Computed values

1. Au10Pd3W2Zn (#38): r²SCAN mean nearest-neighbour (NN) distance of zinc for a coordination number of 12 2.858 angstrom
2. IrPd10Zn5 (#71): r²SCAN mean nearest-neighbour (NN) distance of zinc for a coordination number of 12 2.743 angstrom